Simulation summary

formula, space group, theory, volume [Å³ per atom]
tetragonal CuTiGe, "I4/mmm, tetragonal", SevenNet-0 (machine-learned potential), 15.0